Computed values

compound	case	method	remark	result
silicon (100)-(2×1) with a single fluorine on each dimer atom	etch step (*Si)2(*SiF)GeF + HF(g) → (*Si)(*SiF)GeF2 + *SiH (HF breaking the Ge-Si back bond; Ge in place of the reacting Si atom), A = 1.18 nm² per surface cell	rev-vdW-DF2//r2SCAN+rVV10	not checked against measurements	adsorption energy before reaction (negative if bound) -0.50 eV; reaction energy (from the separated reactants to the product) 0.11 eV
Cl-covered Si(001)-2×1	reaction GeH4(g) + Cl* → H* + GeH3Cl(g) (exchange with a surface group; the two bonds swap partners) at a surface Ge atom next to Ge, lateral cell area of 2.36 nm²	ωB97M-V//r2SCAN+rVV10	not checked against measurements	adsorption energy before reaction (negative if bound) -0.16 eV; reaction energy (from the separated reactants to the separated products) -0.03 eV; reaction energy (from the separated reactants to the adsorbed products, before desorption) -0.15 eV; desorption energy of the gaseous product 0.12 eV
α-cristobalite SiO2(101) with 2.4 OSiMe3 and 2.4 OH per nm²	reaction O-H* + HfCl4 → O-HfCl3* + HCl (first ligand exchange), lateral cell area of 1.63 nm²	ωB97M-V//r2SCAN+rVV10	not checked against measurements	adsorption energy before reaction (negative if bound) -1.13 eV; reaction energy (from the separated reactants to the separated products) -0.28 eV; reaction energy (from the separated reactants to the adsorbed products, before desorption) -0.71 eV; desorption energy of the gaseous product 0.44 eV
β-Si3N4(0001) with 6.0 NH2 and 6.0 NH per nm²	etch step (*N)SiF3 + NH3(g) → *NH + SiF3(NH2)(g) (NH3 breaking the last Si-N back bond; once the site has reacted with 2 HF), 1.50 nm² cell	HSE06-D3(BJ)//r2SCAN+rVV10	not checked against measurements	adsorption energy before reaction (negative if bound) -0.62 eV; reaction energy (from the separated reactants to the separated products) 0.20 eV; reaction energy (from the separated reactants to the separated products, at the best site found) 0.06 eV
bilayer-stepped 4H-SiC(0001), otherwise H-saturated	reaction SiH4(g) → SiH3* + H* (dissociative adsorption) at two neighbouring atoms of a step's edge (bare C and bare C), lateral cell area of 2.62 nm²	RPBE//r2SCAN+rVV10	not checked against measurements	adsorption energy before reaction (negative if bound) 0.11 eV; reaction energy (from the separated reactants to the product) -3.08 eV
clean germanium (001) 2×1 surface under an equibiaxial in-plane strain of −3.0%	reaction BH3(g) → BH2* + H* (dissociative adsorption) at the two atoms of one dimer (bare Ge and bare Ge), lateral cell area of 2.41 nm²	rev-vdW-DF2//r2SCAN+rVV10	not checked against measurements	adsorption energy before reaction (negative if bound) -1.16 eV
Al(111) clean surface	reaction MoCl5 → MoCl4* + Cl* (dissociative adsorption), lateral cell area of 1.10 nm²	RPBE//r2SCAN+rVV10	not checked against measurements	adsorption energy before reaction (negative if bound) -2.08 eV; reaction energy (from the separated reactants to the product) -2.41 eV; reaction energy (from the separated reactants to the product, at the best site found) -2.68 eV
hydroxylated α-Al2O3 substrate, (0001) face, bridging OH site density 15.3 nm⁻²	reaction (O)2AlMe* + H2O → (O)2Al(OH)* + CH4 (co-reactant's ligand exchange; following O-H* + AlMe3 → O-AlMe2* + CH4 and then O-H* + O-AlMe2* → (O)2AlMe* + CH4; the grafted Al is bonded to one Al, two O and one OH of the surface), lateral cell area of 1.37 nm²	r2SCAN+rVV10	not checked against measurements	adsorption energy before reaction (negative if bound) -0.68 eV; reaction energy (from the separated reactants to the separated products) -0.96 eV; reaction energy (from the separated reactants to the separated products, at the best site found) -1.42 eV; reaction energy (from the separated reactants to the adsorbed products, before desorption) -1.13 eV; desorption energy of the gaseous product 0.17 eV
bare β-Ga2O3(010)	reaction Hf(NMe2)4 → Hf(NMe2)3* + NMe2* (dissociative adsorption), 1.37 nm² cell	RPBE//r2SCAN+rVV10	not checked against measurements	adsorption energy before reaction (negative if bound) -1.26 eV; reaction energy (from the separated reactants to the product) -3.04 eV; reaction energy (from the separated reactants to the product, at the best site found) -3.17 eV
hydroxylated m-HfO2(001), OH_br density = 7.6 nm⁻² (br = bridging)	reaction O-HfCl3* + H2O → O-HfCl2(OH)* + HCl (co-reactant's ligand exchange; following O-H* + HfCl4 → O-HfCl3* + HCl; the grafted Hf is bonded to two O and one OH of the surface; one surface proton has also moved), lateral cell area of 1.06 nm²	RPBE//r2SCAN+rVV10	not checked against measurements	adsorption energy before reaction (negative if bound) -0.53 eV; reaction energy (from the separated reactants to the separated products) 0.33 eV; reaction energy (from the separated reactants to the separated products, at the best site found) -0.10 eV
H-passivated Si(001)-2×1, except at the reaction site, with a single Sb atom in the closest non-bonded top-layer site of the same type	reaction Ge2H6(g) → GeH3* + GeH3* (dissociative adsorption) at the two atoms of one dimer (bare Si and bare Si), bare Sb (no H), cell area 2.36 nm²	HSE06-D3(BJ)//r2SCAN+rVV10	not checked against measurements	adsorption energy before reaction (negative if bound) -0.74 eV; reaction energy (from the separated reactants to the product) -2.91 eV
InP(100)-(2×2), ending in P dimers with one H each	etch step *PH + HF(g) → F (on 2 In) + *PH-H (HF splitting its H-F bond), A = 1.39 nm² per surface cell	RPBE//r2SCAN+rVV10	not checked against measurements	adsorption energy before reaction (negative if bound) -0.15 eV; reaction energy (from the separated reactants to the product) -0.26 eV
Rh(111) clean surface	reaction AlCl3 → AlCl2* + Cl* (dissociative adsorption), lateral cell area of 0.99 nm²	RPBE//r2SCAN+rVV10	not checked against measurements; its electronic state is in doubt; r2SCAN+rVV10's magnetism here may be an artefact	adsorption energy before reaction (negative if bound) -0.89 eV; reaction energy (from the separated reactants to the product) -0.85 eV; reaction energy (from the separated reactants to the product, at the best site found) -0.99 eV
amorphous AlOF	ligand transfer F* + HCl → Cl* + HF, which hands Cl to a top Al atom (originally bonded to 4 F and 2 O), 1.39 nm² cell	HSE06-D3(BJ)//r2SCAN+rVV10	not checked against measurements; one site of one small amorphous model; the starting site has a lower form	adsorption energy before reaction (negative if bound) -0.64 eV; reaction energy (from the separated reactants to the separated products) 0.19 eV; reaction energy (from the separated reactants to the adsorbed products, before desorption) -0.26 eV; desorption energy of the gaseous product 0.45 eV
clean Si0.75Ge0.25(001)-2×1	reaction SiH2Cl2(g) → SiHCl2* + H* (dissociative adsorption) at the two atoms of one dimer (bare Si and bare Si), 2.41 nm² cell	rev-vdW-DF2//r2SCAN+rVV10	not checked against measurements; one random arrangement of the alloy	adsorption energy before reaction (negative if bound) -0.44 eV; reaction energy (from the separated reactants to the product) -2.13 eV
AlN(10-10) with NH2 on every surface Al and H on every surface N, one per atom	reaction N-AlEt2* + N2H4 → N-AlEt(NHNH2)* + C2H6 (co-reactant's ligand exchange; following N-H* + AlEt3 → N-AlEt2* + C2H6; the grafted Al is bonded to one N and one NH2 of the surface), lateral cell area of 0.93 nm²	ωB97M-V//r2SCAN+rVV10	not checked against measurements	adsorption energy before reaction (negative if bound) -0.53 eV; reaction energy (from the separated reactants to the separated products) -0.86 eV; reaction energy (from the separated reactants to the separated products, at the best site found) -1.23 eV; reaction energy (from the separated reactants to the adsorbed products, before desorption) -1.06 eV; desorption energy of the gaseous product 0.19 eV
5-fold site on the GaF3(01-12) surface	ligand transfer F* + BCl3 → Cl* + BFCl2, which hands Cl to a top Ga atom (originally bonded to 5 F), A = 2.01 nm² per surface cell	rev-vdW-DF2//r2SCAN+rVV10	not checked against measurements	adsorption energy before reaction (negative if bound) -0.85 eV; reaction energy (from the separated reactants to the adsorbed products, before desorption) -0.78 eV